Q: What does GGA-PBEsol give for Ru₂Ag₂AlAs in P4mm?
A: The cell volume per atom is 16 Å^3/atom.

Q: What does MACE-MPA-0 (machine-learned potential) give for HfZrTi₂O₈ in I-4 ((001) biaxial strain, ε = +0.5%)?
A: The cell volume per atom is 11 Å^3/atom.

Task: estimate the GGA-PBEsol result for Ti₄CN in I-4m2 (+2% [100] uniaxial strain).
Answer: D(E) averaged from about 0.2 eV below to about 0.2 eV above E_F 0.547 states/eV per atom, energy relative to the unstrained structure 5.315 meV atom⁻¹ and applied uniaxial stress (σ > 0 for tension) 6.784 GPa

Task: estimate the GGA-PBE result for Pd₄SiGe₃ in Pm.
Answer: heat of formation -0.4 eV per atom

Q: What does PBE+D3(BJ) give for B₂NP in P-6m2?
A: The lowest zone-center optical phonon frequency (negative if imaginary) is -227.8 cm^-1.

Task: estimate the LDA result for Ta₂Nb₂MoC₅ in R-3m.
Answer: heat of formation -0.6 eV per atom

Measurements on Si (Fd-3m) find a bulk modulus of 97.7 GPa (diamond, 0 K).
Task: estimate the r²SCAN result for diamond cubic Si in Fd-3m.
Answer: incompressibility 96 GPa

Q: What does MACE-MPA-0 (machine-learned potential) give for SnGe₂SiO₈ in C2?
A: The VRH shear modulus G is 22.22 GPa, the Young's modulus (Voigt–Reuss–Hill average) is 45.81 GPa, the ν_VRH is 0.031, the longitudinal wave velocity of the polycrystalline aggregate is 3.655 km/s, the isotropic aggregate V_S is 2.543 km/s and the θ_D^el is 320.6 K.

Q: What does GGA-PBEsol give for NiCrSb in F-43m?
A: The crystal density is 7.935 g/cm³, the mean nearest-neighbour (NN) spacing is 2.509 Å, the a is 5.795 Å and the mean Cr-site bond distance (CN = 4) is 2.509 Å.

Task: estimate the r²SCAN result for Ni₃Ag₂CuSn₂ in Pmm2 ((001) biaxial strain, ε = +3%).
Answer: a 4.297 Å, b lattice parameter 4.354 Å, c-axis length 6.347 Å, crystal density 9.687 g/cm³, mean nearest-neighbour (NN) spacing 2.611 Å and minimum first-shell coordination distance d_min of Ag 2.692 Å

Q: What does PET-OMat-S (machine-learned potential) give for CsKAgGaCl₆ in P4₂/mmc?
A: The lowest zone-center optical phonon frequency (negative if imaginary) is -114.1 cm^-1.

Task: estimate the GGA-PBE result for MoGeSi in I4mm ((001) biaxial strain, ε = -1%).
Answer: D(E) averaged from about 0.2 eV below to about 0.2 eV above E_F 0.149 states/eV per atom, energy relative to the unstrained structure 3.887 meV atom⁻¹ and avg. in-plane stress (+ = tension) -4.311 GPa

Task: estimate the PET-OMat-S (machine-learned potential) result for AuAgSn₂ in Imm2.
Answer: heat of formation -0.1 eV per atom

Task: estimate the HSE result for InAl₃Sb₄ in Pmm2.
Answer: calculated minimum direct energy gap 1.460 eV

Q: What does GGA-PBEsol give for IrCuAl₂ in P6₃mc (-1.2% [1-100] uniaxial strain)?
A: The cell volume per atom is 14 Å^3/atom.

Task: estimate the GGA-PBEsol result for Si₅C₃Ge₂ in I-4m2 (+2.4% [001] uniaxial strain).
Answer: cell volume per atom 14 Å^3/atom